crystal & system & theory & remark & result \\
\hline
clean ($\bar{1}$11)-oriented monoclinic HfO$_{2}$ surface & N atom (bonded to H and 2 C, and to Hf of the surface) of intact adsorbed HNMe2, adsorbed at a surface density of 0.76 × 10¹⁴ per cm² & HSE06 ΔSCF on r2SCAN+rVV10 geometries & not checked against measurements & N 1s XPS binding-energy shift relative to N bonded to H and 2 C in HNMe2 vapour 0.46 eV \\
Si$_{3}$N$_{4}$/Al$_{0.25}$Ga$_{0.75}$N stack with interfaces on the polar Al$_{0.25}$Ga$_{0.75}$N faces & N atom (bonded to 2 Si at 1.72 to 1.77 Å and 1 Ga at 1.96 Å; 0.0 Å from the defect's centre; 1.3 Å into the amorphous Si3N4 from the interface at the metal face (0001) of Al0.25Ga0.75N) at an N dangling bond (backed by two Si and one Ga) (charge -1; 1.3 Å into the amorphous Si3N4 from the interface at the metal face (0001) of Al0.25Ga0.75N) in a stack & PBEsol ΔSCF on HSE06 geometries & atoms' shifts narrowly missed their lab check; one small model of the interface; includes this model's interface dipole & N 1s core-level shift relative to the mean binding energy inside defect-free Al$_{0.25}$Ga$_{0.75}$N -0.68 eV; N 1s core-level shift in the initial-state approximation, relative to the average for atoms inside the Al$_{0.25}$Ga$_{0.75}$N in the absence of the defect -0.97 eV; N 1s CLS, final-state term (zero at the mean line inside defect-free Al$_{0.25}$Ga$_{0.75}$N) 0.29 eV \\
clean Ru(0001) & N atom (in C8H24N4Ta; bonded to 2 C and Ta, and to Ru of the surface; N-C 1.46 to 1.47 Å, N-Ta 2.08 Å, N-surface Ru 2.25 Å) of reacted Ta(NMe2)5 (split into C8H24N4Ta (on Ru) and C2H6N (on Ru)), adsorbed at a surface density of 0.99 × 10¹⁴ per cm² & PBEsol ΔSCF on r2SCAN+rVV10 geometries & not checked against measurements; other products may be lower & core-level N 1s binding-energy shift (relative to N bonded to 2 C and Ta in gaseous Ta(NMe2)5, a mean over 5 such atoms, after adding the adsorbate-free surface's work function) 1.21 eV \\
Si$_{3}$N$_{4}$/GaN stack with interfaces on the polar GaN faces & N atom (bonded to 1 N at 1.64 Å, 2 Si at 1.78 to 1.82 Å and 1 Ga at 2.06 Å; 2.7 Å from the defect's centre; 1.3 Å into the amorphous Si3N4 from the interface at the Ga face (0001) of GaN) at an N dangling bond (backed by two Si and one Ga) (charge +1; 1.3 Å into the amorphous Si3N4 from the interface at the Ga face (0001) of GaN) in a stack & r2SCAN ΔSCF on HSE06 geometries & atoms' shifts narrowly missed their lab check; one small model of the interface; includes a wider rearrangement of the stack & N 1s core-level shift relative to the same atom in the defect-free structure 2.44 eV \\
clean ($\bar{1}$11)-oriented monoclinic ZrO$_{2}$ surface & N atom (bonded to 2 H and N, and to Zr of the surface; donating an H bond to O) of intact adsorbed N2H4, adsorbed at a surface density of 0.75 × 10¹⁴ per cm² & r2SCAN ΔSCF on r2SCAN+rVV10 geometries & not checked against measurements & ΔBE(N 1s) vs. N bonded to 2 H and N in N$_{2}$H$_{4}$(g) 0.31 eV; initial-state N 1s binding energy shift with respect to N bound to 2 H and another N in gaseous N$_{2}$H$_{4}$ 2.33 eV; final-state contribution to the N 1s core-level shift relative to N bonded to 2 H and N in gas-phase N$_{2}$H$_{4}$ -2.02 eV \\
adsorbate-free β-Si$_{3}$N$_{4}$(0001) & N atom (bonded to 2 C and Hf, and to Si of the surface; one of 3 alike) of intact adsorbed Hf(NEtMe)4, adsorbed at a surface density of 0.67 × 10¹⁴ per cm² & HSE06 ΔSCF on r2SCAN+rVV10 geometries & not checked against measurements; the surface is metastable, as it has a lower form; partly dissociated, with a bond stretched by over 18% & E$_{B}$(N 1s) − E$_{B}$(N 1s of N bonded to 2 C and one Hf in gaseous TEMAH) 1.79 eV \\
(111) surface of iridium with 25% of its fcc hollows occupied by oxygen in a 2×2 superstructure & N atom (bonded to 2 C and Zr; N-C 1.45 Å, N-Zr 2.11 Å) of intact adsorbed ZrCp(NMe2)3, adsorbed at a surface density of 0.98 × 10¹⁴ per cm² & PBEsol ΔSCF on r2SCAN+rVV10 geometries & not checked against measurements; the hole is probably overscreened in this small cell; a charge-transfer final state, so the main line may lie higher & core-level N 1s binding-energy shift (relative to N bonded to 2 C and Zr in gaseous ZrCp(NMe2)3, a mean over 3 such atoms, after adding the adsorbate-free surface's work function) 0.22 eV \\
hydroxylated wurtzite ZnO(0001) with a bridging OH density of 5.6 × 10¹⁴ cm⁻² & N atom (in C5H15N2Sn; bonded to 2 C and Sn, and to Zn of the surface) of the adsorbed product of the step O-H* + SnMe(NMe2)3 → O-SnMe(NMe2)2* + HNMe2, adsorbed at a surface density of 0.92 × 10¹⁴ per cm² & PBEsol ΔSCF on r2SCAN+rVV10 geometries & not checked against measurements; the slab has an unscreened polarization field; the product may have lower forms & core-level N 1s binding-energy shift (relative to N bonded to 2 C and Sn in gaseous SnMe(NMe2)3) -1.80 eV \\
clean Pd(111) & N atom (bonded to 2 H and C) of intact adsorbed aniline, adsorbed at a surface density of 0.95 × 10¹⁴ per cm² & r2SCAN ΔSCF on r2SCAN+rVV10 geometries & not checked against measurements & core-level N 1s binding-energy shift (relative to N bonded to 2 H and C in gaseous aniline, after adding the adsorbate-free surface's work function) -0.89 eV; initial-state part of the N 1s shift (relative to N bonded to 2 H and C in gaseous aniline, after adding the adsorbate-free surface's work function) 1.92 eV; final-state (screening) part of the N 1s shift (relative to N bonded to 2 H and C in gaseous aniline, after adding the adsorbate-free surface's work function) -2.81 eV \\
adsorbate-free β-Ga$_{2}$O$_{3}$(010) & N atom (bonded to O of the surface) of reacted NF3 (split into NO (with O from the slab, with no bond to the surface) and 3 × F (on Ga)), adsorbed at a surface density of 0.73 × 10¹⁴ per cm² & HSE06 ΔSCF on r2SCAN+rVV10 geometries & not checked against measurements; the surface is metastable, as it has a lower form; other products may be lower; less sure, as electrons probably drifted into a level that the hole pulls down; functionals disagree widely & N 1s chemical shift referenced to the nitrogen atom bonded to 3 F in the free NF$_{3}$ molecule -4.13 eV \\
SiO$_{2}$/Si$_{3}$N$_{4}$ interface & N atom (bonded to 2 Si at 1.67 to 1.73 Å and 1 Al at 1.85 Å; bonded to the added Al; 2.9 Å into the amorphous Si3N4 from the interface) at a Si dangling bond (backed by three N) with Al in place of the Si (charge -3; spin moment 1 μB; 2.1 Å into the amorphous Si3N4 from the interface) in a stack & r2SCAN ΔSCF on HSE06 geometries & atoms' shifts narrowly missed their lab check; one small model of the interface; the mean of any spin-split line & N 1s core-level shift relative to the same atom in the defect-free structure -2.73 eV \\
clean Cu(111) & N atom (bonded to 2 C and Si) of intact adsorbed SiH2(NMe2)2, adsorbed at a surface density of 1.14 × 10¹⁴ per cm² & PBEsol ΔSCF on r2SCAN+rVV10 geometries & not checked against measurements; the hole is probably overscreened in this small cell & core-level N 1s binding-energy shift (relative to N bonded to 2 C and Si in gaseous SiH2(NMe2)2, after adding the adsorbate-free surface's work function) -0.48 eV \\